| Compound | Theory | Result |
|---|---|---|
| Ti₃InN(111) [Pm-3m] on V₂AlC(0001) [P6₃/mmc] | r2SCAN+rVV10 | W_sep 5.30 J m-2; shortest nearest-neighbor distance across the interface 2.77 Å; ΔΦ (Ti₃InN relative to V₂AlC) -0.353 eV |
| BN(0001) [P6₃/mmc]/ZrO₂(111) [Fm-3m] interface | r2SCAN+rVV10 with HSE06 band edges | VBM of BN relative to ZrO₂ 2.03 eV; CBM of BN relative to ZrO₂ 2.55 eV |